R-3c InF3(01-12) on P3121 Se(10-10), fit 2 by r2SCAN+rVV10 → ideal work of separation (W<sub>sep</sub>) 0.350 J m-2, shortest interatomic distance across the interface 2.64 Å, interface dipole potential step ΔV 0.995 eV
Ge<sub>2</sub>Sb<sub>2</sub>Te<sub>5</sub>(0001) (P-3m1) grown on HfZrO<sub>4</sub>(001) (P2<sub>1</sub>) [ferroelectric hafnia (100)] by r2SCAN+rVV10 with HSE06 band edges → valence-band edge of Ge<sub>2</sub>Sb<sub>2</sub>Te<sub>5</sub> above that of HfZrO<sub>4</sub> 3.89 eV, conduction-band edge of Ge<sub>2</sub>Sb<sub>2</sub>Te<sub>5</sub> above that of HfZrO<sub>4</sub> -1.50 eV
Er3Si5 on InGaP2(110) by r2SCAN → interface energy -0.186 J m-2
1L MoSSe (Se side down) on a CoSi<sub>2</sub>(110) electrode by r2SCAN+rVV10 with HSE06 band edges (remark: this method failed a lab check: a barrier's change between two contacts, against spectra) → n-type Schottky barrier 0.820 eV, p-type Schottky barrier 1.13 eV